At the LAK on r2SCAN geometries level, an O atom (bonded to 1 Ga and 3 Zn; 2.61 Å from the defect) at an O vacancy holding one H (charge +1; as H on metal; the missing O was bonded to 1 Ga and 3 Zn; nearest metals Ga at 1.8 Å, Zn at 1.9 Å, Zn at 2.4 Å, Zn at 3.0 Å and Zn at 3.2 Å) in amorphous gallium-zinc oxide (1:2 Ga:Zn) (remark: such values missed their lab check; a learned potential made the glass) shows a quadrupole coupling C_Q of ¹⁷O of -2.17 MHz. At the r2SCAN meta-GGA level, an O atom (bonded to 1 In and 2 Ga; 2.41 Å from the defect) at interstitial H (charge -1; as H on metal; nearest metals In at 1.7 Å, In at 2.1 Å, Zn at 2.9 Å, Ga at 3.0 Å and In at 3.1 Å) in amorphous In-Ga-Zn oxide (In:Ga:Zn = 4:2:3) (remark: such values missed their lab check; a learned potential made the glass; usually not the lowest form at this charge) shows a quadrupole coupling C_Q of ¹⁷O of 4.30 MHz and a field-gradient asymmetry η of 0.15. According to HSE06 on r2SCAN geometries, an O atom (bonded to 1 In and 2 Ga at 1.85 to 2.24 Å) in amorphous In-Ga-Zn oxide (In:Ga:Zn = 5:1:3) (defect-free, quenched sample 3) (remark: such values missed their lab check; a learned potential made the glass) has a quadrupole coupling C_Q of ¹⁷O of -4.96 MHz. At the HSE06 on r2SCAN geometries level, an O atom (bonded to 2 In and 2 Zn at 1.92 to 2.44 Å) in amorphous indium-zinc oxide (1:1 In:Zn) (pristine structure from quench run 2) (remark: such values missed their lab check; a learned potential made the glass) shows a quadrupole coupling C_Q of ¹⁷O of -1.35 MHz. At the LAK on r2SCAN geometries level, an O atom (bonded to 1 Ga and 2 Zn; 3.91 Å from the defect) at interstitial H (charge -1; as a hydroxyl; nearest metals Zn at 2.3 Å, Zn at 2.6 Å, In at 2.9 Å, In at 3.0 Å and In at 3.3 Å) in a-InGaZnO₄ at a low density of 5.24 g/cm³ (remark: such values missed their lab check; a learned potential made the glass; metals trap two of the electrons, and in HSE06 such forms are almost never as stable as charge +1) shows a quadrupole coupling C_Q of ¹⁷O of 3.95 MHz. At the HSE06 on r2SCAN geometries level, an O atom (bonded to 2 In and 2 Zn; 3.58 Å from the defect) at interstitial H (charge -1; as a hydroxyl; nearest metals Zn at 2.6 Å, Zn at 2.6 Å, Ga at 2.6 Å, Ga at 2.6 Å and In at 2.9 Å) in amorphous In-Ga-Zn-O (In:Ga:Zn = 1:1:2) (remark: such values missed their lab check; a learned potential made the glass; metals trap two of the electrons, and in HSE06 such forms are almost never as stable as charge +1; includes a lasting rearrangement of the glass) shows a quadrupole coupling C_Q of ¹⁷O of 4.21 MHz. According to LAK on r2SCAN geometries, an O atom (neighbours Ga at 1.83 Å (which has 4 O), In at 2.03 Å (5 O), In at 2.26 Å (5 O); 2.41 Å from the defect) at interstitial H (charge -1; as H on metal; nearest metals Ga at 1.8 Å, In at 1.9 Å, Ga at 2.8 Å, In at 3.1 Å and In at 3.3 Å) in amorphous In-Ga-Zn-O (In:Ga:Zn = 2:2:1) (remark: such values missed their lab check; a learned potential made the glass; usually not the lowest form at this charge) has a quadrupole coupling C_Q of ¹⁷O of 4.12 MHz and a field-gradient asymmetry η of 0.64. According to HSE06 on r2SCAN geometries, an O atom (bonded to 3 In at 2.04 to 2.10 Å) in amorphous In-Ga-Zn-O (In:Ga:Zn = 4:1:1) (pristine structure from quench run 3) (remark: such values missed their lab check; a learned potential made the glass) has a quadrupole coupling C_Q of ¹⁷O of 5.24 MHz. At the HSE06 on r2SCAN geometries level, an O atom (bonded to 2 In and 2 Zn; 3.15 Å from the defect) at interstitial H (charge -1; as H on metal; nearest metals Zn at 1.6 Å, Zn at 1.7 Å, In at 2.6 Å, In at 2.7 Å and In at 3.5 Å) in amorphous In-Ga-Zn oxide (In:Ga:Zn = 3:1:1) (remark: such values missed their lab check; a learned potential made the glass; usually not the lowest form at this charge; includes a lasting rearrangement of the glass; the sign means little, as η is near 1) shows a quadrupole coupling C_Q of ¹⁷O of 2.19 MHz. According to HSE06 on r2SCAN geometries, an O atom (neighbours Ga at 1.87 Å (which has 5 O), Ga at 1.88 Å (4 O), Ga at 1.94 Å (5 O); 2.79 Å from the defect) at an O vacancy holding one H (charge +1; as H on metal; the missing O was bonded to 3 Ga; nearest metals Ga at 1.8 Å, Ga at 2.0 Å, Ga at 2.3 Å, Ga at 3.1 Å and Ga at 3.2 Å) in amorphous Ga2O3 (remark: such values missed their lab check; a learned potential made the glass) has a quadrupole coupling C_Q of ¹⁷O of 5.93 MHz and a field-gradient asymmetry η of 0.42. According to HSE06 on r2SCAN geometries, an O atom (bonded to 1 Ga and 2 Zn; 3.20 Å from the defect) at interstitial H (charge -1; as H on metal; nearest metals Ga at 1.6 Å, Zn at 2.1 Å, In at 2.7 Å, Zn at 3.2 Å and Ga at 3.3 Å) in amorphous In-Ga-Zn-O (In:Ga:Zn = 1:3:6) (remark: such values missed their lab check; a learned potential made the glass; usually not the lowest form at this charge; includes a lasting rearrangement of the glass) has a quadrupole coupling C_Q of ¹⁷O of 4.85 MHz. At the r2SCAN with semicore states level, an O atom (bonded to 2 In, 1 Ga and 1 Zn at 1.91 to 2.30 Å) in amorphous In-Ga-Zn-O (In:Ga:Zn = 2:1:2) (pristine structure from quench run 3) (remark: such values missed their lab check; a learned potential made the glass) shows a quadrupole coupling C_Q of ¹⁷O of -1.94 MHz.